Simulation summary

Q: What does DFT (r2SCAN) give for Ru2HfSi (#225)?
A: The shear modulus (VRH average) is 123.7 GPa, the Hill-averaged Young's modulus is 318.5 GPa, the elastic stiffness constant C11 is 453.9 GPa, the elastic stiffness constant C12 is 147.6 GPa and the elastic stiffness constant C44 is 107.2 GPa.

Q: What does SevenNet-l3i5 (machine-learned potential) give for Al2RhPt (#119)?
A: The elastic stiffness constant C11 is 250.2 GPa, the elastic stiffness constant C12 is 234.0 GPa, the elastic stiffness constant C13 is 127.2 GPa, the elastic stiffness constant C33 is 250.0 GPa and the elastic stiffness constant C44 is -13.26 GPa.

Task: estimate the DFT (r2SCAN) result for PbCoRuO6 (#149) (at 2 GPa).
Answer: lowest optical phonon frequency at Γ (imaginary shown as negative) 92.42 1/cm

Q: What does r²SCAN+rVV10 give for ScAsO4 (P21/c)?
A: The theoretical lowest direct band-gap energy E_dir is 2.568 eV.

Task: estimate the hybrid DFT (HSE06) result for Al5W (#155) (+2.4% uniaxial strain along [1-100]).
Answer: lowest optical phonon frequency at Γ (imaginary shown as negative) 149.4 1/cm

Task: estimate the vdW-DF2 result for TiZrHfBa3O9 (#156).
Answer: theoretical lowest direct band-gap energy E_dir 2.637 eV

Q: What does DFT (r2SCAN) give for Bi2Ag2S3Se (#5) (on the lattice of Ag2Tl2S3Se) (remark: without LO-TO splitting)?
A: The highest optical phonon frequency at Γ is 311 1/cm.

Task: estimate the DFT (r2SCAN) result for Ni2CoTa (#69).
Answer: V/N 11.9 Å³/atom

Task: estimate the DFT (r2SCAN) result for Sn3Ni2Cu4Sb3 (#155).
Answer: density of states within about 0.4 eV of the Fermi energy 0.384 states/eV per atom

Q: What does DFT (r2SCAN) give for V2ZnN (R-3m)?
A: The calculated density is 6.538 g/cc, the mean distance to the closest neighbouring atom is 2.161 Å, the a is 2.861 Å, the unit cell dimension c is 19.48 Å and the mean bond length between the V site and its 3 nearest neighbours is 1.974 Å.

Q: What does SevenNet-l3i5+D3(BJ) (machine-learned potential) give for chalcopyrite zinc tin nitride (at 7.5 GPa)?
A: The lowest optical phonon frequency at Γ (imaginary shown as negative) is 132.3 1/cm.

Task: estimate the HSE06+D3(BJ) result for NbOFBr2 (#5) (remark: without LO-TO splitting).
Answer: highest optical phonon frequency at Γ 710 1/cm

Q: What does DFT (PBEsol) give for Zn2C (#194) (remark: without LO-TO splitting)?
A: The highest optical phonon frequency at Γ is 453 1/cm.

Q: What does DFT (r2SCAN) give for WAlS4 (Cmmm)?
A: The V/N is 19.0 Å³/atom.

Q: What does DFT-LDA give for In2Ga5N7 (R3m)?
A: The CBM effective mass is 0.10 mₑ.

Q: What does vdW-DF-C09 give for ordered Mn2Ga0.5Al0.5 (#65) (-3.6% biaxial strain in the (001) plane, other dimensions held)?
A: The density of states within about 0.2 eV of the Fermi energy is 0.899 states/eV per atom.